Compound	Space group	System	Method	Remark	Electron affinity [eV]	experimental value
rock-salt ZnO	Fm-3m	(001) surface, 6.4 Å film	PBEsol	-	4.38	ZnO (P63mc): electron affinity 4.3 eV
monoclinic H₄FeMnO₄	P2/m	2D slab, 2-layer	PW91	not the ground state	1.08	-